We ran HSE06 on the Zr–Ti complex (Zr_{Hf}–Ti_{Hf}) in monoclinic HfO2 (P21/c, no. 14) (charge -1, spin 1/2, about C1 symmetry, nucleus: Hf with 7 O at 2.04 to 2.29 Å, 3.22 Å from the atom with the most spin) (remark: hardly checked against measurements for such a metal; the isotropic part lacks core polarization) and found that its principal component of A(¹⁷⁷Hf) with the smallest absolute value is 3.44 MHz, its ¹⁷⁷Hf A-tensor eigenvalue of intermediate magnitude is 3.71 MHz and its hafnium-177 hyperfine interaction tensor eigenvalue farthest from zero is 4.12 MHz.

When the vacancy–P complex (V_{Hf}–P_{Si}) in hafnon (HfSiO4) (charge 0, spin 1/2, about C1 symmetry, nucleus: Hf with 8 O at 1.97 to 2.36 Å, 2.36 Å from the atom with the most spin) is calculated with HSE06 (remark: this charge is never the stable one; the isotropic part lacks core polarization), the principal component of A(¹⁷⁷Hf) with the smallest absolute value is -11.2 MHz, the ¹⁷⁷Hf A-tensor eigenvalue of intermediate magnitude is -11.6 MHz and the hafnium-177 hyperfine interaction tensor eigenvalue farthest from zero is -12.9 MHz.